Computed values

monoclinic Na2S4ScY [P2/m] | DFT (PBEsol) | harmonic mean of the directional hole effective masses: 0.506 m₀ | G_VRH: 33.84 GPa | isotropic Young's modulus in the Voigt–Reuss–Hill (VRH) scheme: 83.40 GPa | max. Γ phonon freq. (computed cell): 305.5 1/cm | ν_VRH: 0.232 | longitudinal sound velocity v_l (polycrystalline): 5.630 km/s
monoclinic Al2C3GaZr6 [C2/m] | r2SCAN meta-GGA | frequency of the lowest Γ-point optical mode (negative values denote imaginary frequencies): 84.63 1/cm